DFT results

* Cd₂Li₃SiAs (P4̄m2): r2SCAN magnetic moment per atom 0.00 Bohr magnetons per atom
* CuO (P4₂/mmc): r2SCAN+U magnetic moment per atom 0.00 Bohr magnetons per atom
* Zr2BeP2 (P63/mmc): r2SCAN magnetic moment per atom 0.00 Bohr magnetons per atom
* Cu₅S₂Cl₃ (C2): r2SCAN magnetic moment per atom 0.00 Bohr magnetons per atom
* Zr6NbN8 (Fm-3m): r2SCAN magnetic moment per atom 0.00 Bohr magnetons per atom
* CoRuSi2 (P4/mmm): r2SCAN (remark: the magnetic order is undecided) magnetic moment per atom 0.25 Bohr magnetons per atom
* Mo₃Ta (P4/mmm): r2SCAN magnetic moment per atom 0.00 Bohr magnetons per atom
* LuSm₂Si₆N₁₁ (P4bm): r2SCAN (remark: 4f moments left out) magnetic moment per atom 0.00 Bohr magnetons per atom
* Mg2TeI2 (R3m): HSE06+D3 magnetic moment per atom 0.00 Bohr magnetons per atom
* half-Heusler IrHfSb (F4̄3m): r2SCAN+rVV10 magnetic moment per atom 0.00 Bohr magnetons per atom
* Mg₃Cs₄Cl₁₀ (Cmce): r2SCAN magnetic moment per atom 0.00 Bohr magnetons per atom
* Ba₂SiSb₂As₂ (Fdd2): r2SCAN magnetic moment per atom 0.00 Bohr magnetons per atom